PBEsol predicts that NbInS2 in P-6m2 has a lowest optical phonon frequency at Γ (imaginary shown as negative) of 13.02 cm-1.
PBEsol gives Li4YTaO6 in C2 (+2.4% uniaxial strain along [100]) an a-axis length of 5.411 Å, a lattice constant b of 9.089 Å, a unit-cell parameter c of 5.418 Å, a density of 5.298 g/cm^3, a mean NN distance of 2.043 Å and a minimum first-shell distance around O of 1.983 Å.